First-principles data

When C on Si's site near the interface of nitrided SiO2 on the polar faces of 4H-SiC (1.1 Å into the 4H-SiC from interface 2, the C face, (000-1), of 4H-SiC against nitrided SiO2, at a site bonded to 2 C + 2 N) is calculated with hybrid DFT (HSE06) (remark: one site in one model; includes a wider rearrangement of the stack; its rebonding leaves an atom further out short of a bond; this method missed its lab check), the defect level (+1/0) above E_V of 4H-SiC is 1.19 eV, the ε(+1/0) relative to the conduction band minimum of 4H-SiC, measured downward is 1.94 eV, the E(+1/0) − E_V, with E_V of amorphous SiO2 is 3.47 eV and the energy from the +1/0 transition level up to the amorphous SiO2 CBM is 4.00 eV.
When a surface O atom (bonded to 2 H and Hf; donating an H bond to O; 0.1 Å above the adsorbate-free surface's top heavy atom) beside reacted 2,2,6,6-tetramethyl-3,5-heptanedione (enol) (split into C11H19O2 (on Hf) and H (on O)) on hydroxylated monoclinic HfO2(-111), with 2.3 terminal OH and 2.3 bridging OH per nm² (coverage 0.57 per nm²) is calculated with PBEsol ΔSCF on r2SCAN+rVV10 geometries (remark: its lab check passed, but had no case like this; other products may be lower), the O 1s core ionization energy (relative to the vacuum level of the surface with no adsorbate, calibrated using one experimental peak) is 539.15 eV and the oxygen 1s core-electron binding energy shift (ΔCEBE) from the same level in the substrate is 3.81 eV.